{"formula": "HfB2", "sg": "P6/mmm", "case": "H trapped at a vacancy of B", "xc": "RPBE on rescaled r2SCAN geometries", "remark": "not checked against measurements", "log10 of the vacancy concentration per host atom required to trap 50% of the H at 100 °C": -27.0, "log10 of the vacancy concentration per host atom required to trap 50% of the H at 400 °C": -15.4, "log10 of the vacancy concentration per host atom required to trap 50% of the H at 800 °C": -10.0}
{"formula": "TaSi₂", "sg": "P6₂22, no. 180", "case": "bound H–vacancy pair, with the vacancy on the Ta site,", "xc": "RPBE on rescaled r2SCAN geometries", "remark": "not checked against measurements", "log10 of the vacancy concentration per host atom required to trap 50% of the H at 100 °C": -8.3, "log10 of the vacancy concentration per host atom required to trap 50% of the H at 400 °C": -5.0, "log10 of the vacancy concentration per host atom required to trap 50% of the H at 800 °C": -3.4}
{"formula": "Nb4N3", "sg": "I4/mmm", "case": "H trapped at a vacancy of Nb, the lowest of the inequivalent Nb sites", "xc": "RPBE on rescaled r2SCAN geometries", "remark": "not checked against measurements", "log10 of the vacancy concentration per host atom required to trap 50% of the H at 100 °C": -1.8, "log10 of the vacancy concentration per host atom required to trap 50% of the H at 400 °C": -1.4, "log10 of the vacancy concentration per host atom required to trap 50% of the H at 800 °C": -1.2}